Simulation summary

HISS predicts that ZnCo$_{2}$Lu$_{3}$ (space group P4/mmm) has a density of states N(E) averaged over approximately E$_{F}$ ± 0.2 eV of 0.494 states/eV per atom, a spin polarisation in the vicinity of the Fermi level of 11.62 % and a maximum site-projected spin moment of 1.642 Bohr magnetons. rSCAN predicts that CuPt$_{7}$ (space group Fm$\bar{3}$m) (at 10 GPa) has a calculated bandgap energy of 0.00 eV. PBEsol+SOC gives GaInCu$_{4}$Fe$_{2}$ (space group P4/mmm) a density of states N(E) averaged over approximately E$_{F}$ ± 0.2 eV of 0.857 states/eV per atom, a maximum site-projected spin moment of 2.458 Bohr magnetons and a maximum magnitude of the site-projected orbital moment of 0.084 Bohr magnetons. PBEsol predicts that ZnMg4SeTe4 (space group Imm2) has a calculated bandgap energy of 1.73 eV. r2SCAN+rVV10 gives Sc$_{6}$SeTe$_{8}$ (space group P3m1) (+1% equibiaxial strain in (0001)) a strain perpendicular to the (0001) plane of -0.639 %. r2SCAN gives Ag4SeF2 (space group I4/mmm) a calculated minimum direct band gap of 2.202 eV. r2SCAN+D3(BJ) predicts that CdMgGe$_{2}$O$_{4}$ (space group Pmm2) has a calculated minimum direct band gap of 0.721 eV. HSE06 predicts that VC (space group P63/mmc) (started as NiAs type) has a calculated bandgap energy of 0.00 eV. Experiment gives VC (NaCl type, Fm-3m) a band gap of 0 eV (a metal, no gap). PET-OMat-S (machine-learned potential) predicts that Ag2BiTlSe4 (space group C2/m) has a minimum optical phonon frequency ω$_{min}$ at the Γ point (imaginary modes negative) of 17.20 cm-1. HSE06 gives monoclinic Na2MnSnO4 (space group No. 10) (spins antiparallel between neighbouring (001) planes) a magnetic moment per atom of 0.00 μB per atom. r2SCAN+D3(BJ) gives GeAsSe (space group Pnna) (+0.75% biaxial strain in the (001) plane) a maximum first-shell bond length around germanium of 2.481 angstrom and a strain perpendicular to the (001) plane of -0.752 %. PET-MAD-S 1.6 (machine-learned potential) predicts that SnAgPd$_{2}$ (space group Pmmm) has a bulk modulus B of 114 GPa. r2SCAN gives SnZrSi$_{2}$O$_{8}$ (space group I$\bar{4}$) (under biaxial strain of +3% in the (001) plane, other dimensions fixed) (remark: doubtful) a hole effective mass m$_{h}$* harmonically averaged over directions of 1.728 m₀. PBEsol gives CoRhF6 (space group R-3) a V/N of 11.9 A^3/atom. rev-vdW-DF2 predicts that PtNb2S6 (space group C2/m) (at 4.5 GPa) has a V/N of 17.6 A^3/atom. PBEsol0 predicts that MgAg2SnS4 (space group I-42m) has a calculated bandgap energy of 2.22 eV. r2SCAN predicts that hexagonal close-packed Ru (+0.75% strain applied along the [11$\bar{2}$0] axis) has a lattice parameter a of 2.710 angstrom, a cell length c of 4.258 angstrom, a ρ of 12.34 g/cm³, an average nearest-neighbour interatomic distance of 2.641 angstrom, a minimum first-shell distance around Ru of 2.641 angstrom and a maximum first-shell bond length around ruthenium of 2.729 angstrom. Experimentally, unstrained Ru (close-packed hexagonal, P63/mmc) has a = 2.706, c = 4.282 Å. Experimentally, unstrained Ru (hexagonal, P63/mmc) has a density of 12.45 g/cm³. HSE06 gives Be$_{4}$CsAs$_{3}$ (space group P4/mmm) (-1.5% strain applied along the [001] axis) a calculated bandgap energy of 1.19 eV. r2SCANh predicts that CoCdMgAs$_{2}$O$_{8}$ (space group P1) has a calculated bandgap energy of 2.58 eV. HSE06 gives In$_{2}$MgO$_{4}$ (space group Cmce) a V/N of 12.3 A^3/atom. HSE06+D3 gives C$_{2}$H$_{3}$AuClN (space group P2$_{1}$/m) (at 0.5 GPa) a calculated bandgap energy of 4.60 eV. HSE06 predicts that HgZn4S2Te3 (space group R3m) (+1% biaxial strain in the (0001) plane, other dimensions held) has a calculated minimum direct band gap of 0.314 eV. PBEsol gives In$_{2}$Au$_{2}$AgNi (space group P3m1) a formation energy from the elements of -0.08 eV per atom. r2SCAN+D3(BJ) predicts that C10H12N2S4 (space group P-1) (remark: doubtful: it includes the strain energy of another functional's geometry) has a formation energy from the elements of -0.10 eV per atom. PBEsol+SOC gives AlRh$_{3}$Ce$_{2}$ (space group R$\bar{3}$m) (in the La$_{2}$Rh$_{3}$Al lattice) a calculated bandgap energy of 0.00 eV. r2SCAN predicts that NiPd$_{2}$ZrGe$_{2}$ (space group P$\bar{4}$m2) has a density of states N(E) averaged over approximately E$_{F}$ ± 0.2 eV of 0.725 states/eV per atom. r2SCAN predicts that ordered Si$_{0.5}$Ge$_{0.5}$ (space group R3m) has a formation energy from the elements of 0.01 eV per atom. PET-OMAD-S (machine-learned potential) gives In$_{4}$MgLi$_{3}$ (space group P$\bar{4}$m2) a minimum optical phonon frequency ω$_{min}$ at the Γ point (imaginary modes negative) of -67.01 cm-1. PET-MAD-S 1.6 (machine-learned potential) predicts that VB$_{3}$ (space group R$\bar{3}$m) (+0.8% strain applied along the [1$\bar{1}$00] axis) has a strain-induced change in total energy of 0.721 meV/atom and a uniaxial normal stress (compression negative) of 3.769 GPa. HSE06 predicts that WCoNiCu (space group Pmmm) has a formation energy from the elements of 0.60 eV per atom. SevenNet-l3i5 (machine-learned potential) gives VTi$_{3}$B$_{4}$ (space group Cm) (+0.75% strain applied along the [100] axis) a strain-induced change in total energy of 0.463 meV/atom and a uniaxial normal stress (compression negative) of 1.949 GPa. PBEsol predicts that TaNa$_{3}$F$_{8}$ (space group C2/c) (+2% equibiaxial strain in (100)) has a calculated bandgap energy of 4.94 eV.